[DFT (PBEsol)] monoclinic Cu7Al3 (C2/m): volume = 12.2 Å³ per atom